Computed values

o-HfO$_{2}$ (Pca2$_{1}$), complex formed by substitutional carbon on the oxygen site and substitutional silicon on the hafnium site, charge +1, spin 1/2, on the O site with 4 Hf at a mean 2.18 Å, about C1 symmetry, nucleus: O with 1 C at 1.43 Å and 3 Hf at 2.13 to 2.36 Å, 1.43 Å from the atom with the most spin; r2SCAN on HSE06 geometries (remark: the electron may be partly the host's own; in a test radical the isotropic part was over 25% off the all-electron value); ¹⁷O hyperfine coupling (A$_{xx}$ + A$_{yy}$ + A$_{zz}$)/3 -19.7 MHz; A$_{dip}$(¹⁷O) (A∥ = A$_{iso}$ + 2A_dip) -14.0 MHz